Computed values

- hydroxylated (001) surface of monoclinic HfO₂ with 7.6 bridging OH groups per nm², surface Hf atom (bonded to 6 O, and to F of the adsorbate; 1.0 Å below the adsorbate-free surface's top heavy atom; Hf-O 2.06 to 2.27 Å, Hf-adsorbate F 1.99 Å; one of 2 alike) beside reacted NF3 (split into NO (with O from the slab, on O) and 3 × F (on Hf)), coverage 0.95 per nm²: r²SCAN ΔSCF on r²SCAN+rVV10 geometries (remark: its lab check passed, but had no case like this; other products may be lower; less sure for a transition metal in a compound) Hf 4f7/2 binding energy shift relative to the substrate peak 0.49 eV, initial-state contribution to the Hf 4f7/2 core-level shift relative to the substrate peak 0.21 eV, final-state (screening) contribution to the Hf 4f7/2 binding energy shift from the substrate line 0.28 eV